Calculated properties

amorphous InGaZnO4 of low density (5.24 g/cm³), O atom (bonded to 2 In, 1 Ga and 1 Zn; 3.50 Å from the defect) at interstitial H (charge -1; as a hydroxyl; nearest metals Zn at 2.6 Å, In at 2.7 Å, In at 2.7 Å, Ga at 3.0 Å and Ga at 3.3 Å) by r2SCAN meta-GGA (remark: such values missed their lab check; a learned potential made the glass; metals trap two of the electrons, and in HSE06 such forms are almost never as stable as charge +1; includes a lasting rearrangement of the glass) -> C_Q(¹⁷O) 3.10 MHz, asymmetry η_Q of the quadrupole coupling tensor 0.07